Simulation summary

A (11-20) slab of rhombohedral ordered GaP0.5Sb0.5 in R3m (6.2 Å thick film) was studied in DFT (PBE), where its specific surface energy equals 0.49 J/m^2.
A (110) slab of orthorhombic intermetallic MnFe2Ni3 in Pmmm (4.0 Å thick film) was studied in DFT (PBEsol), where its specific surface energy equals 2.38 J/m^2.
Within DFT (PBE), a (001) slab of rock salt indium monotelluride (9.2 Å thick film) (remark: doubtful: it includes the strain energy of another functional's geometry) is found to have a specific surface energy of 0.13 J/m^2.
Within PET-OMAD-S (machine-learned potential), a (10-10) slab of hexagonal titanium palladium germanide (TiPdGe) in P-62m (15.1 Å thick film) is found to have a specific surface energy of 1.89 J/m^2.